Computed values

1. CaPt4Au8 (I4/mmm): DFT-r2SCAN reflectivity (450 nm) 50 %, reflectivity (550 nm) 53 %, reflectivity (633 nm) 56 %, reflectivity (650 nm) 57 %
2. CrTiTe4 (No. 12): r²SCAN+rVV10 magnitude of the Ti quadrupole coupling constant 13.5 MHz, position of the highest-frequency peak in the titanium NQR spectrum 2.88 MHz
3. RbK2AgBr5 (No. 36): r²SCAN+rVV10 V/N 32.9 Å³ per atom
4. In3Ga12Sn (No. 123): DFT-r2SCAN Fermi-level density of states g(EF) in the presence of SOC 0.40 per eV per atom
5. CaTaNb2O8 (No. 65): DFT-HSE06 magnitude of the largest Nb magnetic moment within atomic spheres 0.23 Bohr magnetons
6. magnesium indium sulfide (MgIn2S4) (No. 2): r²SCAN+rVV10 shear modulus 18.6 GPa, Young's modulus (Y) 48.5 GPa, lateral contraction ratio ν 0.30, ρ 3.82 g/cm³, bulk modulus of elasticity 38.3 GPa, A^U 1.1; vs experiment: MgIn2S4 (spinel, Fd-3m): density = 4.132 g/cm³ (X-ray density)
7. PdPt2In4 (R-3m): DFT-r2SCAN average QTAIM charge of Pd -0.54 e, average QTAIM charge of Pt -1.15 e, average QTAIM charge of In 0.71 e
8. Mn2Pt9Al (P4/mmm): DFT-r2SCAN shear modulus 89.0 GPa, Young's modulus (Y) 237 GPa, lateral contraction ratio ν 0.33, ρ 17.6 g/cm³, bulk modulus of elasticity 233 GPa, A^U 0.31
9. Ce2MnO4 (No. 227): r²SCAN+U electron band mass 0.57 m₀
10. HfTi3O8 (No. 2): GW (G0W0 from r²SCAN) computed smallest direct gap 4.23 eV, spectral weight of the quasiparticle peak at the VBM 0.75, quasiparticle weight at the conduction band minimum 0.73, computed energy gap including spin-orbit interaction 4.15 eV, computed direct gap Eg,dir with spin-orbit coupling included 4.23 eV
11. MgHf (No. 129): DFT-r2SCAN hyperbolic window width 0.00 eV, avg. Im ε_inter for λ from 800 to 2500 nm 35
12. Au2SbAs (R-3m): DFT-r2SCAN imaginary part of the dielectric constant due to interband transitions at 3 eV 9.8, imaginary part of the dielectric constant due to interband transitions at 5 eV 4.1
13. C22H32MnN12O10 (P-1): r²SCAN+rVV10 site-resolved magnetic moment (Mn) 4.23 Bohr magnetons
14. Ti2Ru5AlB2 (No. 127): DFT-r2SCAN B 2p orbital occupancy per atom 2.4, barycentre of the filled part of the B 2p band referenced to the Fermi energy -4.17 eV
15. BaAl2Ge2 (No. 139): DFT-r2SCAN heat of formation -0.48 eV/atom
16. RbGd(NH2)4 (No. 15): DFT-HSE06 computed smallest direct gap 4.09 eV